1. caesium ozonide in P2_1: r2SCAN avg. NN distance at the Cs site (10 neighbors) 3.222 Å